Calculated properties

We ran RPBE on a threefold-coordinated Ge atom with one dangling bond and three Ge neighbours, near the interface between HfO2 and Ge(001) (0.7 Å into the Ge from interface 2, the lower (001) face of Ge against HfO2, total charge 0, reaction: Ge• + HF → Ge-F + H) (remark: one path at one site in one model; not checked against measurements) and found that its reaction energy from isolated reactants to isolated products is 1.38 eV. We ran r²SCAN ΔSCF on r²SCAN+rVV10 geometries on an O atom (in C10H10O3Y; bonded to 2 O) of the adsorbed product of the step O-Y(C5H5)2* + O3 → O-Y(C5H5)(C5H5O3)* (earlier: YCp3 binds at O-H and loses Cp as CpH) on α-cristobalite SiO2(101) with 4.9 Q³ silanols/nm² (adsorbate coverage of 0.61 per nm²) (remark: not checked against measurements; the product may have lower forms; less sure, as electrons probably drifted into a level that the hole pulls down) and found that its O 1s BE shift relative to gas-phase O3, O bonded to 2 O is -7.39 eV and its final-state (screening) contribution to the O 1s core-level binding-energy shift relative to O bonded to 2 O in gaseous O3 is -2.46 eV. When a Ga atom (bonded to 4 O; 3.46 Å from the defect) at interstitial H (charge -1; as H on metal; nearest metals In at 1.8 Å, Ga at 1.9 Å, Ga at 2.7 Å, Ga at 3.2 Å and In at 3.2 Å) in amorphous multicomponent oxide with In, Ga and Zn cations in a mole ratio of 2:1:1 is calculated with DFT (r2SCAN) (remark: such values missed their lab check; a learned potential made the glass; the structure isn't a minimum in HSE06; usually not the lowest form at this charge; includes a lasting rearrangement of the glass; the sign means little, as η is near 1), the gallium-71 quadrupolar coupling C_Q is -21.4 MHz and the ηQ is 0.91. We ran PBEsol ΔSCF on r²SCAN+rVV10 geometries on a surface N atom (bonded to 3 Al, and to Si of the adsorbate; 0.1 Å above the adsorbate-free surface's top heavy atom; one of 2 alike) beside reacted trisilylamine (split into H7NSi3 (on N) and 2 × H (on Al)) on clean AlN(10-10) surface (adsorbate coverage of 1.08 per nm²) (remark: its lab check passed, but had no case like this; other products may be lower) and found that its N 1s binding energy (referenced to the vacuum level of the adsorbate-free surface, calibrated to one measured line) is 402.33 eV and its N 1s relative binding energy (substrate line set to zero) is 0.98 eV. We ran r²SCAN+rVV10 on a free-standing (-111) film of 6 cation layers cut from monoclinic (P21/c) ZrO2 (2×1 cell, bare, doped with 1 Si for Zr per 89 Å² cell, dopants in the outermost cation layer) (remark: not checked against measurements) and found that its mean effective co-ordination number of silicon is 4.0, its average Si–ligand distance in the first coordination shell is 1.639 Å, its average Bader charge on the silicon atoms is 3.19 e and its average change in bond vectors far from the dopants is 0.02 Å. We ran rev-vdW-DF2 on Al(iPr-amd)Cl adsorbed on Al-terminated NiAl(100) (iPr-amd: N,N'-diisopropylacetamidinate) (remark: this method missed its lab check) and found that its formation energy relative to Al(s), CH4(g), NH3(g), HCl(g) and H2(g) is 2.01 eV. When the wet-etch step in which HF and H3O⁺ in water jointly break the Ta-O bond of the Ta2O5 cluster model TaO(OH)2-OTaO(OH)2 (microsolvated by 3 additional H2O, c(preassociated etchant) = 1 mol/L, entering ligand first adds to the metal center) is calculated with ωB97M-V/SMD//B3LYP-D4 (remark: this method missed its lab check; includes the metal's uptake of water; the metal may hold too few waters; forms with a further bridge, which can be much lower, were left out), the electronic complexation energy (reactant complex minus separated reactants) is -193.8 kJ mol⁻¹. We ran G0W0@ωB97X-D3(BJ)//ωB97X-D3(BJ) on gaseous Ir(EtCp)(CO)2 (name: dicarbonyl(ethylcyclopentadienyl)iridium) (remark: not checked against measurements) and found that its EB of occupied level 1 (numbered from the HOMO, degenerate levels grouped) is 7.4 eV, its EB of occupied level 2 (numbered from the HOMO, degenerate levels grouped) is 8.3 eV, its EB of occupied level 3 (numbered from the HOMO, degenerate levels grouped) is 9.3 eV, its EB of occupied level 4 (numbered from the HOMO, degenerate levels grouped) is 9.9 eV, its EB of occupied level 5 (numbered from the HOMO, degenerate levels grouped) is 10.1 eV and its EB of occupied level 6 (numbered from the HOMO, degenerate levels grouped) is 10.7 eV. We ran RPBE on r²SCAN geometries on vacancy-assisted bismuth migration in IrO2 (P42/mnm) (Ir-site substitutional–vacancy pair, vacancy also on the Ir site) (remark: not checked against measurements) and found that its impurity–vacancy binding energy (positive if attractive) is 0.41 eV. We ran transition-state theory on HSE06-D3(BJ)//r²SCAN+rVV10 on the reaction AsH2C(CH3)3(g) + CH3* → AsHC(CH3)3* + CH4(g) (exchange with a surface group; the molecule's H atom bonds to the surface group's C atom, and the rest of the molecule stays on the surface) at a surface Ga atom on otherwise clean α phase of the c(4×4) reconstruction of GaAs(001) (one neighbouring As carries H, the dimer sits mid-block, 1.28 nm² cell) (remark: not checked against measurements) and found that its base-10 logarithm of the rate constant (s⁻¹) at 400 °C, with the adsorbed state as the initial state is 0.9, its base-10 logarithm of the rate constant (s⁻¹) at 550 °C, with the adsorbed state as the initial state is 3.0 and its base-10 logarithm of the rate constant (s⁻¹) at 700 °C, with the adsorbed state as the initial state is 4.5. We ran ωB97M-V/SMD//B3LYP-D4 on HF attack on a WO2(OH)-OWO2OH cluster representing WO3 with W–O bond rupture in aqueous medium (4 additional explicit water molecules, 1 M etchant, pathway in which the metal first binds the incoming group) (remark: this method missed its lab check; includes the metal's uptake of water; the metal may hold too few waters; forms with a further bridge, which can be much lower, were left out) and found that its Gibbs free energy of the reactant complex relative to the separated reactants at 25 °C is -38.3 kJ mol⁻¹, its Gibbs free energy of the first transition state (W-F bond formation and 2 H transfers) relative to the separated reactants at 25 °C is -22.6 kJ mol⁻¹, its Gibbs free energy of the intermediate (bond intact, new non-water ligand on the metal) relative to the separated reactants at 25 °C is -72.7 kJ mol⁻¹, its G_rel(TS2) at 25 °C (W–O bond rupture, isolated reactants = 0) is -16.1 kJ mol⁻¹ and its ΔG(separated reactants → product complex) at 25 °C is -49.3 kJ mol⁻¹. When adsorbed CH2CCHCHCHCHCC splitting into adsorbed CCHCHCHCHCC and CH2 on θ-CuAl2(101) (Al/Cu-terminated) is calculated with rev-vdW-DF2 (remark: this method missed its lab check; a much lower path may exist), the ETS − EIS, with the adsorbed reactant as initial state is 1.66 eV.